Calculated properties

## single H2 molecule on free-standing 1H-MoSe2 monolayer with one V_Se in the upper Se layer, in its physisorption well on the upper side
HSE06-D3(BJ) on r2SCAN+rVV10 geometries results
remark: the molecule can also react with the sheet
calculated band gap at Γ for a periodic sheet of 80 atoms: 1.59 eV

## beta-SiC, substitutional B on the C site paired with H at an interstitial site, 3C polytype, charge +1, spin 1/2, about C2v symmetry, nucleus: B with 1 H at 1.18 Å and 4 Si at 2.01 to 2.03 Å, part of the defect and with the most spin
HSE06 results
remark: probably depends on the cell's size; in a test radical the isotropic part was over 25% off the all-electron value
isotropic ¹¹B hyperfine coupling constant: 5.78 MHz
dipolar hyperfine coupling T of ¹¹B (A∥ = a_iso + 2T): 18.9 MHz

## surface reaction Al(Me-amd)* -> Al* + Me-amd* on RuAl(110) exposing both Al and Ru in the top layer, Me-amd: N,N'-dimethylacetamidinate
RPBE//rev-vdW-DF2 results
remark: this method puts whole depositions too far uphill
reaction energy with each species adsorbed separately: 0.96 eV

## the reaction Zn(C2H5)(acac)* → Zn(acac)* + C2H5* on Co(0001), acac: acetylacetonate
harmonic transition-state theory on RPBE//rev-vdW-DF2 results
remark: a bond is so stretched that an adsorbate may be little more than its pieces; the reactant is unbound in this method, so this means little
log10 k_f(200 °C) in s⁻¹: 12.9
log10 k_f(300 °C) in s⁻¹: 12.9
log10 k_f(400 °C) in s⁻¹: 12.9